* gaseous Te(OH)(OtBu)⁻, doublet, anion of: (tert-butoxo)(hydroxo)tellurium: ωB97X-D3(BJ) Hirshfeld atomic charge of Te -0.08 e, Hirshfeld charge on the OH ligand -0.39 e, net charge on the t-BuO group from Hirshfeld population analysis -0.54 e, Hirshfeld spin population ρ_spin(Te) 0.77, Hirshfeld spin on the coordinated OH group 0.11, Hirshfeld-integrated spin density ρ_s on the tert-butoxide group 0.12